{"formula": "Cd2SeTe", "sg": "P-4m2", "case": "neutral Te interstitial, 32-atom cell, from the pure elements", "xc": "PBEsol", "energy of formation [eV]": 1.48}
{"formula": "ordered Zr0.5Ti0.5Ge", "sg": "P-6m2", "case": "(11-20) surface plane, 5.9 Å thick film", "xc": "LDA", "remark": "doubtful: it includes the strain energy of another functional's geometry", "surface energy per unit area [J/m2]": 2.03}
{"formula": "rock-salt HfN", "case": "(1 1 0) surface plane, 6.4 Å thick film", "xc": "MACE-MPA-0 (machine-learned potential)", "surface energy per unit area [J/m2]": 2.41}
{"formula": "Zr6CN5", "sg": "P2/m", "case": "O incorporated on the N sublattice (site 3 of 3), 1 out of 10", "xc": "r2SCAN", "cell length a [Å]": 5.656, "b [Å]": 3.262, "lattice constant c [Å]": 7.968, "average bond length at the dopant site (6 nearest neighbors) [Å]": 2.364, "change in cell volume per atom [%]": 0.032}
{"formula": "ordered Al0.75In0.25P0.25As0.75", "sg": "Amm2", "case": "neutral missing As atom (next to 3 Al and 1 In), supercell of 32 atoms", "xc": "PBEsol", "remark": "doubtful: the moment doesn't fit the electron count, so bands are partly filled on this k-mesh", "net magnetic moment of the simulation cell (spin only) [Bohr magnetons]": 0.889, "largest single-site spin moment (m_max) [Bohr magnetons]": 0.064}
{"formula": "BiSbSeTe2", "sg": "R3m", "case": "isolated sheet, 3L", "xc": "r2SCAN+D4", "remark": "doubtful", "ionization energy [eV]": 4.76}
{"formula": "BiSbTe3", "sg": "P2/m", "case": "isolated sheet, 1L", "xc": "LDA", "remark": "doubtful: it includes the strain energy of another functional's geometry", "cleavage energy [J/m2]": 0.26}
{"formula": "Pt4InSb", "sg": "C2/m", "case": "(0 1 0) surface plane, 5.9 Å thick film", "xc": "PBEsol", "average distance from each atom to its closest neighbor [Å]": 2.620, "film thickness (nucleus to nucleus) [Å]": 4.522, "shortest interatomic distance [Å]": 2.596}
{"formula": "MgO", "case": "(1 1 0) surface plane, 10.5 Å thick film", "measured": "MgO (Fm-3m): electron affinity 1 eV", "xc": "HSE06@PBE", "EA [eV]": 2.38}
{"formula": "W2MoSi6", "sg": "Fmmm", "case": "(0 0 1) surface plane, 20.4 Å thick film", "xc": "PBEsol", "average distance from each atom to its closest neighbor [Å]": 2.555, "film thickness (nucleus to nucleus) [Å]": 18.15, "shortest interatomic distance [Å]": 2.489}
{"formula": "alpha-Ga2O3", "measured": "band gap 5.1 eV (α, corundum)", "xc": "r2SCAN", "computed energy gap [eV]": 3.42}
{"formula": "NbWO4", "case": "(010)-oriented film, ~11 Å thick ({110} of the parent tetragonal lattice), outermost O replaced by S", "xc": "PBE", "density of states N(E) averaged over approximately EF ± 0.2 eV [states/eV per atom]": 0.511}